Computed values

compound	space group	system	method	remark	result
La3YO4I4	I4mm	-	vdW-DF-cx	-	hole eff. mass (directional harmonic avg.) 0.699 m0; enthalpy of mixing ΔH_mix from the P4/nmm end members LaOI and YOI 12.31 meV per atom
Sb4Se3Te3	Pm	-	DFT-LDA	-	hole eff. mass (directional harmonic avg.) 0.603 m0
bismuthinite (bismuth trisulfide)	-	sheet, number of layers: 1	PBE+D3(BJ)	-	hole eff. mass (directional harmonic avg.) 0.620 m0
β-lead monoxide	Pbcm, #57	-	rVV10	-	hole eff. mass (directional harmonic avg.) 2.066 m0
Pb5S4Te	R-3m, #166	-	optB86b-vdW	doubtful	hole eff. mass (directional harmonic avg.) 0.146 m0
TiHf2S6	C2/m, #12	sheet, number of layers: 1	rSCAN	-	hole eff. mass (directional harmonic avg.) 0.236 m0
GaInSeTe	R3m, #160	-	PBE+D3(BJ)	-	hole eff. mass (directional harmonic avg.) 0.124 m0
MgCaO4	P21/c, #14	-	DFT-LDA	doubtful	hole eff. mass (directional harmonic avg.) 2.004 m0
As4SeS5	-	sheet	revTPSS	-	hole eff. mass (directional harmonic avg.) 0.526 m0
1T-SnSSe	-	sheet, number of layers: 1	r2SCAN meta-GGA	-	hole eff. mass (directional harmonic avg.) 0.376 m0
2H-WSSe	P63mc, #186	sheet, number of layers: 1	DFT-LDA	doubtful	hole eff. mass (directional harmonic avg.) 2.716 m0
GaTeCl	Pnnm	-	SCAN	-	hole eff. mass (directional harmonic avg.) 0.360 m0
BiSbSe2Te	P2/m, #10	-	PBE+D3(BJ)	-	hole eff. mass (directional harmonic avg.) 0.126 m0
Ba4TeS3	Pm-3m	-	GLLB-SC	-	hole eff. mass (directional harmonic avg.) 0.468 m0
Zr2SrBaO6	I-42m, #121	-	DFT (PBEsol)	doubtful	hole eff. mass (directional harmonic avg.) 2.357 m0
GaAl5PAs2Sb3	Pm, #6	-	DFT-LDA	-	hole eff. mass (directional harmonic avg.) 0.302 m0; enthalpy of mixing ΔH_mix from the Pm end members Ga6PAs2Sb3 and Al6PAs2Sb3 9.698 meV per atom